Na7TlCl8 (P4/mmm) by the study of doping limits (r2SCAN+rVV10, against HSE06's band edges) → p-type pinning energy relative to the VBM -1.22 eV, n-type dopability limit below the conduction-band minimum (CBM) 2.66 eV
MgAl2GeP4 (I-4) by the study of doping limits (r2SCAN, against HSE06's band edges) → p-type pinning energy relative to the VBM 1.12 eV, n-type dopability limit below the conduction-band minimum (CBM) 0.50 eV, lower of the n-type and p-type doping limits 0.50 eV
beta-indium monoselenide by the study of doping limits (r2SCAN+rVV10, against HSE06's band edges) → p-type pinning energy relative to the VBM -0.32 eV, n-type dopability limit below the conduction-band minimum (CBM) -0.81 eV
KGe₂N₃ (Cmc2₁) by the study of doping limits (r2SCAN, against HSE06's band edges) → p-type pinning energy relative to the VBM 0.72 eV, n-type dopability limit below the conduction-band minimum (CBM) 0.16 eV, larger of the doping-limit offsets E_C − E_lim(n) and E_lim(p) − E_V 0.72 eV
NaScSe₂ (R3̄m) by the study of doping limits (r2SCAN, against HSE06's band edges) → p-type pinning energy relative to the VBM -0.19 eV, n-type dopability limit below the conduction-band minimum (CBM) -0.52 eV, larger of the doping-limit offsets E_C − E_lim(n) and E_lim(p) − E_V -0.19 eV
KSc₃S₅ (Pnma) by the study of doping limits (r2SCAN+rVV10, against HSE06's band edges) → p-type pinning energy relative to the VBM 0.14 eV, n-type dopability limit below the conduction-band minimum (CBM) -0.25 eV
ordered Ga₀.₅Al₀.₅Te (R3m) by the study of doping limits (r2SCAN+rVV10, against HSE06's band edges) → p-type pinning energy relative to the VBM -0.72 eV
LiMgCdAlTe₄ (I4̄) by the study of doping limits (r2SCAN, against HSE06's band edges) → p-type pinning energy relative to the VBM 0.82 eV, n-type dopability limit below the conduction-band minimum (CBM) 0.46 eV, lower of the n-type and p-type doping limits 0.46 eV
CsLu₉In₈Se₁₈ (C2/m) by the study of doping limits (r2SCAN, against HSE06's band edges) → p-type pinning energy relative to the VBM -0.31 eV, n-type dopability limit below the conduction-band minimum (CBM) 1.44 eV
RbZn₄As₃ (P4/mmm) by the study of doping limits (r2SCAN+rVV10, against HSE06's band edges) → p-type pinning energy relative to the VBM -0.85 eV, n-type dopability limit below the conduction-band minimum (CBM) -0.07 eV
enargite-type Cu₃SbS₄ by the study of doping limits (r2SCAN, against HSE06's band edges) → p-type pinning energy relative to the VBM -1.30 eV
W₃SeS₅ (Cmc2₁) by the study of doping limits (r2SCAN+rVV10, against HSE06's band edges) → p-type pinning energy relative to the VBM -2.01 eV, n-type dopability limit below the conduction-band minimum (CBM) -1.08 eV
TaIrSn (F4̄3m) by the study of doping limits (r2SCAN, against HSE06's band edges) → p-type pinning energy relative to the VBM -0.06 eV, n-type dopability limit below the conduction-band minimum (CBM) -0.16 eV
I-copper tungsten selenide by the study of doping limits (r2SCAN+rVV10, against HSE06's band edges) → p-type pinning energy relative to the VBM 0.06 eV, n-type dopability limit below the conduction-band minimum (CBM) 0.26 eV
NaMgScGe₂Se₆ (P312) by the study of doping limits (r2SCAN+rVV10, against HSE06's band edges) → p-type pinning energy relative to the VBM 1.04 eV, n-type dopability limit below the conduction-band minimum (CBM) 0.99 eV, lower of the n-type and p-type doping limits 0.99 eV
Ca₃HgO₂(O₂)₂ (C2) by the study of doping limits (r2SCAN, against HSE06's band edges) → p-type pinning energy relative to the VBM -0.46 eV, n-type dopability limit below the conduction-band minimum (CBM) 0.82 eV
RbDyTe₂ (R3̄m) by the study of doping limits (r2SCAN, against HSE06's band edges) → p-type pinning energy relative to the VBM -0.55 eV, n-type dopability limit below the conduction-band minimum (CBM) -0.80 eV
yttrium(III) telluride (Ia3̄) by the study of doping limits (r2SCAN+rVV10, against HSE06's band edges) → p-type pinning energy relative to the VBM 0.05 eV, n-type dopability limit below the conduction-band minimum (CBM) -0.04 eV
CuGePS (Pca2₁) by the study of doping limits (r2SCAN, against HSE06's band edges) → p-type pinning energy relative to the VBM -0.52 eV, n-type dopability limit below the conduction-band minimum (CBM) 0.15 eV
B₄AsP₃ (Pmn2₁) by the study of doping limits (r2SCAN+rVV10, against HSE06's band edges) → p-type pinning energy relative to the VBM -1.23 eV, n-type dopability limit below the conduction-band minimum (CBM) -0.30 eV
titanium nickel tin (F4̄3m) by the study of doping limits (r2SCAN, against HSE06's band edges) → p-type pinning energy relative to the VBM -0.23 eV, n-type dopability limit below the conduction-band minimum (CBM) -0.79 eV
SrAg2GeS4 (I-42m) by the study of doping limits (r2SCAN, against HSE06's band edges) → p-type pinning energy relative to the VBM -0.98 eV, n-type dopability limit below the conduction-band minimum (CBM) 0.92 eV
Li₄MgGe₂Se₇ (Cc) by the study of doping limits (r2SCAN+rVV10, against HSE06's band edges) → p-type pinning energy relative to the VBM 0.81 eV, n-type dopability limit below the conduction-band minimum (CBM) 1.38 eV, lower of the n-type and p-type doping limits 0.81 eV
K2TiAs2 (Ibam) by the study of doping limits (r2SCAN+rVV10, against HSE06's band edges) → p-type pinning energy relative to the VBM -0.69 eV, n-type dopability limit below the conduction-band minimum (CBM) -0.65 eV